First-principles data

In2Al5P2As5 [Cm], neutral Al vacancy (site 1 of 5), 42-atom cell / r²SCAN / calculated width of the largest electronic gap close to EF: 1.298 eV / calculated energy separation between the highest filled and lowest empty states: 0.000 eV